First-principles data

BaCrO4 [Cmcm], (001) surface, 4.0 Å film; optB88-vdW; computed direct band gap: 3.073 eV [experiment: bulk BaCrO4 (Pnma): band gap = 2.63 eV]
tetragonal ordered In$_{0.5}$Al$_{0.5}$S [I4/mcm], neutral Al interstitial, 32-atom cell; MVS; N(E) within ~0.4 eV of E$_{F}$: 0.138 states/eV per atom
orthorhombic ordered InAs$_{0.2}$Sb$_{0.8}$ [Imm2]; r²SCAN; a: 4.583 angstrom; lattice parameter b: 22.88 angstrom; c lattice constant: 6.448 angstrom; density: 5.579 g/cm^3; mean nearest-neighbour distance: 2.765 angstrom; smallest interatomic separation: 2.660 angstrom
monoclinic LiTiP$_{2}$O$_{7}$ [P2$_{1}$], substitutional As on the P site (site 2 of 2), 1 in 8; GGA-PBEsol; net spin magnetic moment per cell: 2 μ_B; largest single-site spin moment (m$_{max}$): 0.672 μ_B
YWN3 [Pmc21], (010) surface, 17.7 Å film; r2SCAN+SOC (remark: doubtful: it includes the strain energy of another functional's geometry); E$_{surf}$: 1.09 J/m²
hexagonal TaSnSe$_{2}$ [P$\bar{6}$m2], substitutional Bi on the Sn site, 1 in 9; HSE; N(E) within ~0.4 eV of E$_{F}$: 0.302 states/eV per atom
monoclinic CoRhZnB [P2$_{1}$]; GGA-PBEsol; average volume per atom: 10.8 Å3/atom
monoclinic Na$_{2}$ZrSe$_{3}$ (010) surface [C2/m], 17.9 Å film; r²SCAN (remark: doubtful: it includes the strain energy of another functional's geometry); E$_{surf}$: 0.75 J/m²
monoclinic Nb$_{2}$O$_{3}$ (110) surface [C2/c], 8.8 Å film; HSE; computed band gap E$_{g}$: 0.00 eV
monoclinic InGa$_{5}$Se$_{5}$S [Cm], neutral Se vacancy defect (site 1 of 5), 36-atom cell, from the pure elements; r2SCAN+D3(BJ); E$_{form}$: 3.32 eV
tetragonal Au$_{2}$Ag [I4$_{1}$/amd]; HSE; N(E) within ~0.4 eV of E$_{F}$: 0.258 states/eV per atom
tetragonal Y$_{4}$Ag (101) surface [I4/mmm], 10.4 Å film; WC (remark: doubtful: it includes the strain energy of another functional's geometry); E$_{surf}$: 1.21 J/m²